First-principles data

MoFe5Pt6 (space group No. 71) / DFT (r2SCAN) / shortest Fe–Pt bond length: 2.70 Å / shortest Mo–Pt bond length: 2.71 Å
C6H13NO4 (space group P2/c) / r2SCAN+rVV10 / shortest H–N bond length: 1.04 Å / shortest C–H bond length: 1.09 Å / shortest H–O bond length: 1.21 Å / shortest C–O bond length: 1.23 Å
V6RuRh5 (space group P2/m) / DFT (r2SCAN) / V–V nearest-neighbor distance: 2.50 Å / shortest V–Ru bond length: 2.55 Å / shortest V–Rh bond length: 2.56 Å
Y3SbO7 (space group Cmcm) / DFT (r2SCAN) / shortest Sb–O bond length: 1.97 Å / shortest Y–O bond length: 2.20 Å
Ti2Nb3Al4 (space group No. 12) / DFT (r2SCAN) / shortest Ti–Nb bond length: 2.76 Å / Al–Al nearest-neighbor distance: 2.80 Å / shortest Nb–Al bond length: 2.82 Å
SrNiScSe3 (space group No. 63) / DFT (r2SCAN) / shortest Ni–Se bond length: 2.40 Å / shortest Sc–Se bond length: 2.72 Å / shortest Sr–Se bond length: 3.09 Å
Tb10Mn13C18 (space group No. 217) / DFT (r2SCAN) / C–C nearest-neighbor distance: 1.39 Å / shortest Mn–C bond length: 1.86 Å / Mn–Mn nearest-neighbor distance: 2.25 Å / shortest Tb–C bond length: 2.51 Å
Rh4Cu3Ge (space group No. 139) / DFT (r2SCAN) / shortest Rh–Cu bond length: 2.54 Å / shortest Rh–Ge bond length: 2.54 Å
SrAgAu (space group No. 12) / DFT (r2SCAN) / Ag–Ag nearest-neighbor distance: 2.78 Å / shortest Ag–Au bond length: 2.79 Å / shortest Sr–Au bond length: 3.25 Å
C12H16O6 (space group No. 2) / r2SCAN+rVV10 / shortest C–H bond length: 1.09 Å / shortest C–O bond length: 1.20 Å / C–C nearest-neighbor distance: 1.49 Å
C15H9BrClN2O3Re (space group P-1) / r2SCAN+rVV10 / shortest Re–Br bond length: 2.64 Å
CaGeBi (space group No. 63) / r2SCAN+rVV10 / Ge–Ge nearest-neighbor distance: 2.58 Å / shortest Ge–Bi bond length: 3.09 Å / shortest Ca–Ge bond length: 3.12 Å
Pt(IO3)4 (space group No. 2) / r2SCAN+rVV10 / shortest I–O bond length: 1.77 Å / shortest Pt–O bond length: 1.99 Å
Fr2Na3Br5 (space group C2/m) / r2SCAN+rVV10 / shortest Na–Br bond length: 2.85 Å / shortest Fr–Br bond length: 3.60 Å
quaternary Heusler MnCoNiSn / DFT (r2SCAN) / shortest Co–Sn bond length: 2.61 Å / shortest Mn–Co bond length: 2.61 Å / shortest Mn–Ni bond length: 2.61 Å
SnV3S6 (space group No. 182) / DFT (r2SCAN) / shortest V–S bond length: 2.36 Å / shortest Sn–S bond length: 2.83 Å
Pb6CdTeO10 (space group C2221) / DFT (r2SCAN) / shortest Te–O bond length: 1.94 Å / shortest Pb–O bond length: 2.19 Å / shortest Cd–O bond length: 2.23 Å
MnCoP2 (space group Pmc21) / DFT (r2SCAN) / shortest Co–P bond length: 2.19 Å / shortest Mn–P bond length: 2.26 Å
RbSe3S (space group No. 2) / r2SCAN+rVV10 / shortest Se–S bond length: 2.09 Å / Se–Se nearest-neighbor distance: 2.31 Å / shortest Rb–Se bond length: 3.43 Å
Ba20Ta8O39 (space group No. 5) / DFT (r2SCAN) / shortest Ta–O bond length: 1.89 Å / shortest Ba–O bond length: 2.53 Å
Ba2RhPtBi4 (space group Amm2) / r2SCAN+rVV10 / shortest Rh–Bi bond length: 2.66 Å / shortest Pt–Bi bond length: 2.71 Å / shortest Ba–Bi bond length: 3.65 Å
AgGa8Al2 (space group No. 123) / DFT (r2SCAN) / shortest Ag–Ga bond length: 2.75 Å / shortest Ga–Al bond length: 2.83 Å / Ga–Ga nearest-neighbor distance: 2.83 Å
Zr3ZnC (space group No. 65) / DFT (r2SCAN) / shortest Zr–C bond length: 2.27 Å / shortest Zr–Zn bond length: 2.89 Å
Cs3CoF5 (space group No. 140) / r2SCAN+U / shortest Co–F bond length: 1.92 Å / shortest Cs–F bond length: 2.93 Å
Ca3EuV4O12 (space group Pm) / r2SCAN+U / shortest V–O bond length: 1.86 Å / shortest Ca–O bond length: 2.32 Å / shortest Eu–O bond length: 2.36 Å
Mg2Ir3Al9 (space group No. 63) / DFT (r2SCAN) / shortest Ir–Al bond length: 2.50 Å / shortest Mg–Al bond length: 2.98 Å
CrGeON (space group P4/mmm) / DFT (r2SCAN) / shortest Cr–N bond length: 2.16 Å / shortest Ge–O bond length: 2.16 Å
Mg3Zr2TaN6 (space group No. 12) / DFT (r2SCAN) / shortest Ta–N bond length: 2.14 Å / shortest Mg–N bond length: 2.21 Å / shortest Zr–N bond length: 2.21 Å
Sc2Ir4GaSi3 (space group No. 115) / DFT (r2SCAN) / shortest Ir–Si bond length: 2.29 Å / shortest Ir–Ga bond length: 2.44 Å / shortest Sc–Ir bond length: 3.06 Å
AcS2 (space group No. 14) / r2SCAN+rVV10 / S–S nearest-neighbor distance: 2.13 Å / shortest Ac–S bond length: 2.97 Å
K2ZrBr4Cl2 (space group No. 12) / r2SCAN+rVV10 / shortest Zr–Cl bond length: 2.46 Å / shortest Zr–Br bond length: 2.63 Å / shortest K–Cl bond length: 3.14 Å
Zr4FeCu3 (space group No. 123) / DFT (r2SCAN) / shortest Zr–Fe bond length: 2.77 Å / shortest Zr–Cu bond length: 2.82 Å